- hexagonal lanthana, Ge substituting for La (Ge_La), charge 0, spin 1/2, about C3v symmetry, nucleus: La with 7 O at 2.34 to 2.78 Å, 6.65 Å from the atom with the most spin: DD-PBE0 on HSE06 geometries (remark: this charge is never the stable one; the isotropic part lacks core polarization) ¹³⁹La isotropic hyperfine coupling constant 5.79 MHz, ¹³⁹La dipolar hyperfine term A_dip (A∥ = A_iso + 2A_dip) 0.13 MHz